First-principles data

amorphous tantalum gallium germanium zirconium oxide (Ga/(Ta+Ga+Ge+Zr) = 0.19, Ge/(Ta+Ga+Ge+Zr) = 0.17, Zr/(Ta+Ga+Ge+Zr) = 0.11) by r2SCAN with HSE06's shift (remark: a learned potential made the glass) => computed Tauc gap 4.84 eV, refractive index at 633 nm 1.989
a-Si0.639C0.25N0.111:H (28 at.% H, ρ = 2.464 g/cm³) by r2SCAN with HSE06's shift (remark: a learned potential made the glass; this method failed a lab check: refractive index) => refractive index at 633 nm 2.961
amorphous Ge38As14Se48 by r2SCAN+rVV10 (remark: a learned potential made the glass) => density 4.635 g/cm³, Young's modulus 27.9 GPa, mean coordination 2.88, mean bond length 2.445 Å, formation energy -0.107 eV/atom
amorphous gallium lanthanum tellurium oxide (Ga/(Ga+La+Te) = 0.23, La/(Ga+La+Te) = 0.22) by r2SCAN (remark: a learned potential made the glass) => static dielectric constant 16.9